Relaxed structures from a DFT study of the reaction Y* + In(CH3)3(g) → [1 In in Y's place]* + Y(CH3)3(g) at a top Y atom (originally bonded to 5 O) on bare bixbyite Y2O3(111)

They can include metastable forms and reference structures, such as a clean host or a free molecule. Learned potentials proposed many of the starting structures, and made any amorphous part.

A slab (InO72Y47), relaxed in r2SCAN+rVV10 with the first 40 atoms held:
120
Lattice="14.9658 0 0 -7.4829 12.9608 0 0 0 27.5" pbc="T T F"
O -0.028 6.558 6
O -1.793 9.699 6
O 1.81 9.658 6
O 3.585 6.307 6.317
O -3.818 6.697 6.316
O 0.222 12.912 6.317
O 9.199 3.11 6.449
O 7.665 6.412 6.45
O 10.955 0.029 6.457
O 5.573 3.434 6.451
O 2.027 3.454 6.459
O 9.457 9.473 6.458
Y -0.003 8.639 6.75
Y 7.278 2.026 6.811
Y 9.565 5.29 6.811
Y 5.596 5.64 6.811
Y -1.866 5.791 6.893
Y 3.394 8.45 6.894
Y -1.538 11.675 6.894
Y 11.103 2.109 7.04
Y 3.754 2.286 7.041
Y 1.62 5.534 7.039
Y 7.582 8.562 7.041
Y -3.504 8.785 7.039
Y 1.873 11.597 7.039
Y 0.318 2.337 7.259
Y -5.621 11.512 7.259
Y 5.294 12.068 7.259
O 1.976 0.774 7.368
O 13.301 1.325 7.368
O 7.161 10.857 7.368
O 5.379 0.816 7.641
O 11.563 4.25 7.64
O 5.496 7.889 7.642
O -0.355 4.382 7.806
O 3.86 10.463 7.805
O -3.515 11.071 7.805
O -1.696 7.598 8.076
O 1.743 7.694 8.076
O -0.058 10.624 8.076
O 7.546 2.284 8.974
O 5.675 5.277 8.979
O 9.207 5.406 8.979
O 11.001 1.895 9.21
O 3.623 2.486 9.214
O 7.821 8.572 9.217
O 2.032 12.132 9.349
O 0.29 2.111 9.44
O 2.007 5.131 9.358
O -4.05 8.653 9.365
O -5.803 11.649 9.439
O 5.507 12.158 9.44
Y 2.135 0.876 9.834
Y 5.575 1.34 9.807
Y 13.134 1.412 9.835
Y 11.011 4.157 9.809
Y 5.85 7.458 9.81
Y 7.171 10.667 9.835
Y -0.001 4.321 10.016
Y 7.48 4.316 10.019
Y -3.743 10.799 10.018
Y 3.739 10.803 10.017
Y 9.109 1.179 10.216
Y 3.947 4.479 10.224
Y 1.826 7.23 10.2
Y 9.384 7.293 10.234
Y -2.141 7.761 10.205
Y 0.307 10.933 10.2
O -0.293 6.529 10.598
O 1.974 9.446 10.599
O -1.684 9.95 10.6
O -2.008 3.512 10.674
O 5.443 9.466 10.677
O -3.443 12.943 10.676
O 7.136 0.065 10.818
O 11.338 6.146 10.819
O 3.963 6.743 10.823
O 9.274 3.358 11.028
O 5.748 3.24 11.051
O 7.403 6.356 11.059
O 1.693 1.042 11.963
O 13.209 0.951 11.966
O 7.537 10.972 11.962
O 0.348 4.254 12.23
O -3.973 10.524 12.233
O 3.626 11.14 12.231
O 9.473 0.69 12.351
O 3.401 4.39 12.397
O 9.59 7.791 12.424
O 1.66 7.32 12.671
O -1.984 7.859 12.664
O 0.319 10.751 12.67
Y -0.319 6.307 12.778
Y 2.185 9.539 12.777
Y -1.863 10.089 12.778
Y 7.403 0.087 12.985
Y -1.633 3.115 12.981
Y 11.206 6.305 12.99
Y 3.853 6.535 12.995
Y 5.604 10.005 12.996
Y -3.981 12.814 12.991
Y 11.548 0.196 13.132
Y 1.864 2.848 13.143
In 9.36 3.012 13.141
Y 9.017 9.915 13.143
Y 5.416 3.363 13.214
Y 7.68 6.587 13.222
Y 14.96 0 13.285
O 7.387 2.295 13.526
O 9.375 5.122 13.521
O 11.295 2.395 13.621
O -2.015 5.185 13.593
O 5.755 5.531 13.59
O 4.005 8.615 13.579
O -1.966 12.143 13.563
O 3.836 1.945 13.706
O 7.253 8.672 13.704
O 0.012 2.084 14.028
O -5.696 11.895 14.031
O 5.659 11.951 14.033
